With DFT-r2SCAN, we obtain for a native Re interstitial (Re(i)) in Re2Al (I4/mmm, No. 139) (remark: not checked against measurements) a defect formation energy (effective), E_f^eff, for the on-stoichiometry crystal at 300 °C of 8.19 eV.

Calculations on the Zr vacancy on Al-terminated D023 Al3Zr(112) (most stable bulk-truncated termination) with DFT-PBEsol (remark: not checked against measurements) yield an effective formation energy at 300 °C relative to the stoichiometric bulk crystal of 1.17 eV.